First-principles data

- film of PaAs2(001) (P4/nmm) on AlInP2(001) (P-4m2) [zincblende (100)]: r²SCAN+rVV10 with HSE06 band edges (remark: this method failed a lab check: a barrier's change between two metals on one substrate) Schottky barrier Φ_n 1.35 eV, Schottky barrier Φ_p 0.835 eV
- HfSe3(101) (P21/m)/Cu2HgSiTe4(103) (I-42m): r²SCAN+rVV10 work of separation 0.333 J m⁻², shortest distance across the interface 2.31 Å, dipole potential step across the interface 0.0810 eV
- P21/c XeF4(100) on P63mc CdS(10-10): r²SCAN+rVV10 work of separation 0.440 J m⁻², shortest distance across the interface 2.27 Å, dipole potential step across the interface 0.607 eV
- film of Pd(111) (Fm-3m) on LaSb5O12(10-14) (R-3m): r²SCAN+rVV10 with HSE06 band edges (remark: this method failed a lab check: a barrier's change between two metals on one substrate) Schottky barrier Φ_n 1.97 eV, Schottky barrier Φ_p 2.74 eV
- In0.25Al0.75P0.875Sb0.125–Ge heterointerface (substrate: Ge(110)): HSE06+SOC ΔE_v (In0.25Al0.75P0.875Sb0.125 relative to Ge) -0.945 eV, computed band gap E_g of In0.25Al0.75P0.875Sb0.125 1.69 eV, computed band gap E_g of Ge 0.716 eV
- V5Si3(110) (I4/mcm)/CaO(100) (Fm-3m), coincidence cell 2: r²SCAN+rVV10 (remark: this method failed a lab check: work of separation) work of separation 1.42 J m⁻²
- Fm-3m Au(111) on R-3c TeO3(0001): r²SCAN+rVV10 shortest distance across the interface 2.22 Å, dipole potential step across the interface -3.01 eV
- Fm-3m Au(111) on Pnma LaFeO3(110): r²SCAN+rVV10 shortest distance across the interface 2.58 Å, dipole potential step across the interface 1.38 eV
- Cr(110) deposited on HfO2(101) (tetragonal zirconia structure): r²SCAN+rVV10 with HSE06 band edges Schottky barrier Φ_n 2.00 eV
- film of Au(111) (Fm-3m) on SrZnO2(001) (Pnma): r²SCAN+rVV10 with HSE06 band edges (remark: this method failed a lab check: a barrier's change between two metals on one substrate) Schottky barrier Φ_n 1.52 eV, Schottky barrier Φ_p 2.34 eV
- Ni2In3(01-11) (P-3m1)/TiN(100) (Fm-3m), coincidence cell 2: r²SCAN+rVV10 work of separation 1.24 J m⁻², shortest distance across the interface 1.93 Å, contact potential difference Φ(Ni2In3) − Φ(TiN) 1.45 eV
- Nb3Zr on top of a-SiO2: r²SCAN with HSE06 band edges (remark: a learned potential made the glass; doubtful) Schottky barrier Φ_p 5.57 eV
- Pt(111) on SrO(001) (rock salt structure): r²SCAN+rVV10 (remark: this method failed a lab check: a work of adhesion's change between two substrates) work of separation 1.18 J m⁻², work of adhesion (capped at twice the metal surface energy) 1.18 J m⁻², Young's contact angle 116 deg
- AgBr(111) (Fm-3m)/Nd2O2S(0001) (P-3m1): r²SCAN+rVV10 work of separation 0.701 J m⁻², shortest distance across the interface 2.23 Å, dipole potential step across the interface 1.22 eV
- AuBr(001) (P42/ncm)/AlSb(100) (F-43m), coincidence cell 2: r²SCAN+rVV10 work of separation 0.846 J m⁻², shortest distance across the interface 2.35 Å, dipole potential step across the interface -0.117 eV
- SrxCa1−xZrO3 (x = 0.5)–SrZrO3 heterointerface (substrate: PrScO3(001)): a dielectric-dependent hybrid+SOC ΔE_v (Sr0.5Ca0.5ZrO3 relative to SrZrO3) -0.0275 eV, computed band gap E_g of Sr0.5Ca0.5ZrO3 6.00 eV, computed band gap E_g of SrZrO3 5.88 eV
- film of Fe(110) (Im-3m) on GaAs(110) (F-43m): r²SCAN+rVV10 with HSE06 band edges (remark: this method failed a lab check: a barrier's change between two metals on one substrate) Schottky barrier Φ_n 0.542 eV, Schottky barrier Φ_p 0.764 eV; vs experiment: Fe on GaAs: Schottky barrier for electrons = 0.88 eV (film, electrodeposited epitaxial Fe, similar for three major GaAs surfaces), Schottky barrier for holes = 0.6 eV (p-type, I-V)
- Pnma GeSe(100) on I4/mmm XeF2(110): r²SCAN+rVV10 with HSE06 band edges ΔE_v (GeSe relative to XeF2) 2.96 eV, ΔE_c (GeSe relative to XeF2) 0.411 eV
- ordered Mg0.25Zn0.75Te in I-42m: r2SCAN incompressibility 46 GPa
- Fm-3m Cu(110) on F-43m InP(110): r²SCAN+rVV10 (remark: this method failed a lab check: work of separation) work of separation 1.84 J m⁻²
- InGa2N3 in Cmc21: HSE06 computed energy gap 2.16 eV
- Pm-3m NdZn(100) on I4/mmm Mn3Ga(001): r²SCAN+rVV10 work of separation 3.34 J m⁻², shortest distance across the interface 2.52 Å, contact potential difference Φ(NdZn) − Φ(Mn3Ga) -0.0625 eV
- Ta3Sn on top of a-HfO2: r²SCAN with HSE06 band edges (remark: a learned potential made the glass; doubtful) Schottky barrier Φ_p 3.74 eV
- monolayer MgAl2S4 stacked on monolayer ZrNI: r²SCAN+rVV10 with HSE06 band edges (remark: this method failed a lab check: barrier for holes) ΔE_v (ZrNI relative to MgAl2S4) 0.574 eV